First-principles data

Calculations on AuBe5-type UNi5 with PBEsol (remark: without LO-TO splitting) yield a highest phonon wavenumber at q = 0 (without LO–TO splitting) of 415 cm⁻¹.
Calculations on PbSn2ZnTe4 (Pmm2, No. 25) with PET-OMAD-S (machine-learned potential) yield a mean atomic volume of 29.7 Å^3/atom.
With r2SCAN, we obtain for LiNbIrAl (F-43m, No. 216) an a of 6.138 Å, a density ρ of 9.164 g/cm^3 and an average nearest-neighbour interatomic distance of 2.658 Å.
Calculations on BaZnO2 (P3121, No. 152) (-2.4% biaxial strain in (10-10), no Poisson relaxation) with PET-MAD-S 1.6 (machine-learned potential) yield an E_strained − E_unstrained of 13.12 meV per atom and an average in-plane normal stress (+ tensile, − compressive) of -5.483 GPa.
Calculations on MnPt2Sb (Fm-3m, No. 225) with r2SCAN yield a lowest ω_opt(Γ) (< 0 if imaginary) of 59.36 cm⁻¹.
Calculations on HfSe2 (R-3m, No. 166) with LDA yield a Hill shear modulus of 17.14 GPa, a Young's modulus E in the Hill approximation of 44.71 GPa, an elastic tensor component C11 of 120.9 GPa, an elastic tensor component C12 of 24.20 GPa and an elastic tensor component C13 of 12.48 GPa.
With r2SCAN, we obtain for half-Heusler URhSb a θD from the mean sound velocity of 214.2 K.
With rVV10, we obtain for Kr (Fm-3m, No. 225) (at 1.5 GPa) (remark: doubtful) a hole eff. mass (directional harmonic avg.) of 1.248 m_e.
Calculations on CuGaSeTe (R3m, No. 160) with LDA (remark: doubtful) yield a Fermi velocity averaged over the Fermi surface of 4.159 10⁵ m/s.
With LDA, we obtain for SrAu2Ga2 (P4/nmm) an electronic density of states near the Fermi level (within about 0.2 eV) of 0.436 states/eV per atom.
With SevenNet-l3i5 (machine-learned potential), we obtain for RhPdP (P4/nmm, No. 129) a mean atomic volume of 14.7 Å^3/atom.
With PBEsol, we obtain for Zn3Sn5 (Pmmm, No. 47) a heat of formation of 0.11 eV per atom.
Calculations on CuMnO2 (P-1, No. 2) (under uniaxial strain of -2% in the [100] direction) with vdW-DF2 yield a magnetic moment of 0.00 μB/atom.
With r2SCAN, we obtain for HfNi2Al5 (I4/mmm, No. 139) (-3% isotropic strain within the (001) plane) an a of 3.859 Å, a cell length c of 14.72 Å, a density ρ of 6.526 g/cm^3, an average nearest-neighbour interatomic distance of 2.480 Å, a minimum distance from Ni to its nearest neighbors of 2.397 Å and a longest Ni bond length in the first coordination shell of 2.737 Å.
Calculations on VCr2GaO6 (R3, No. 146) with PBEsol+DMFT (remark: not the ground state) yield a max. long-lived d moment (PM state) of 2.914 μ_B and a maximum short-time (τ = 0) d-shell moment of 3.052 μ_B.
With HSE06, we obtain for wurtzite AlSb (P63mc) a calculated minimum vertical band gap of 1.543 eV. As measured, AlSb (phase not stated) has a smallest direct gap of 2.3 eV (0 K, at zone centre).
With EV93, we obtain for NbS2H (R3m, No. 160) an electron effective mass of 0.79 m_e.
Calculations on AgH4WNS4 (I-4, No. 82) with HSE06+D3 yield a strong optical absorption onset E_onset at 10 μm⁻¹ of 2.876 eV, a power reflection coefficient at 589 nm of 18.78 %, a 589 nm refractive index of 2.529, an extinction coefficient k at 589 nm of 0.000, a 193 nm refractive index of 2.159 and an extinction coefficient k at 193 nm of 1.270.
Calculations on MoTlCl6 (Fm-3m) with PBEsol yield a mean atomic volume of 39.7 Å^3/atom.
With SevenNet-0 (machine-learned potential), we obtain for Sr8Ir4Fe3Co (R3m) a heat of formation of -0.08 eV per atom.
Calculations on AgPO3 (R-3, No. 148) (lattice parameters set to AgVO3 values) with r²SCANh yield a calculated band gap Eg of 1.56 eV.
With PBEsol, we obtain for L21 TiCu2Al an electronic density of states near the Fermi level (within about 0.4 eV) of 0.473 states/eV per atom.
Calculations on La3Co2N6 (I4/mmm, No. 139) with PBEsol+SOC yield an electronic density of states near the Fermi level (within about 0.4 eV) of 0.759 states/eV per atom, a highest spin magnetic moment among all atomic sites of 0.586 μ_B and a max. abs. orbital moment on a single atom of 0.028 μ_B.
With rVV10, we obtain for VSn4S10 (P-3m1, No. 164) a magnetic moment of 0.07 μB/atom.